DFT results

## m-HfO2, Mn substituting for Hf, net spin moment: 3 μB for charge 0, 4 μB for charge -1
HISS results
remark: such values missed their lab check
free-to-bound emission linewidth at 0 K (electron capture in charge state 0): 0.63 eV

## 4H-SiC (P63mc), vacancy of Si next to a vacancy of Si, on the hexagonal site of Si and the quasi-cubic site of Si, net spin 6 μB at charge -2 and 5 μB at charge -3, in a metastable form at charge -2 and -3
HSE06 results
remark: the same atoms are lower as another defect; the pair isn't bound at some charges; such values missed their lab check
emission bandwidth at 0 K for hole capture by a center of charge -3: 0.37 eV

## wurtzite GaN (P6_3mc), W interstitial, spin magnetic moments of 2 and 1 μB in charge states +2 and +1, respectively, metastable in charge state +1
HSE06 results
remark: such values missed their lab check
emission bandwidth at 0 K for hole capture by a center of charge +1: 0.37 eV

## β-Si3N4 (P63/m), Hg on Si's site, net spin 1 μB at charge -1 and 0 μB at charge -2
DD-r2SCAN results
remark: such values missed their lab check
free-to-bound emission linewidth at 0 K (electron capture in charge state -1): 0.52 eV
emission bandwidth at 0 K for hole capture by a center of charge -2: 0.48 eV

## monoclinic ZrO2, Ru substituting for Zr, net spin moment: 1 μB for charge -1, 0 μB for charge -2
r2SCAN results
remark: the host also self-traps holes; such values missed their lab check
emission bandwidth at 0 K for hole capture by a center of charge -2: 0.49 eV

## Si-I, substitutional Ta dopant, net spin moment: 1 μB for charge 0, 2 μB for charge -1
HISS results
remark: such values missed their lab check
free-to-bound emission linewidth at 0 K (electron capture in charge state 0): 0.07 eV
emission bandwidth at 0 K for hole capture by a center of charge -1: 0.07 eV

## low quartz (SiO2), Sb substituting for Si, spin magnetic moments of 1 and 0 μB in charge states 0 and -1, respectively, metastable in charge state 0
DD-r2SCAN results
remark: such values missed their lab check
free-to-bound emission linewidth at 0 K (electron capture in charge state 0): 0.64 eV
emission bandwidth at 0 K for hole capture by a center of charge -1: 0.61 eV

## zinc-blende SiGe, Pd substituting for Si, chemically ordered alloy, total spin moment of 0 μ_B in the 0 charge state and 1 μ_B in the -1 charge state
DD-r2SCAN results
remark: the same atoms are lower as another defect; the spin is unsure; such values missed their lab check
free-to-bound emission linewidth at 0 K (electron capture in charge state 0): 0.07 eV